First-principles data

Calculations on the (1 1 1) Rh6Ti2B surface (Fm-3m) (4.5 Å film) with PBEsol yield a surface formation energy of 2.6 J m-2.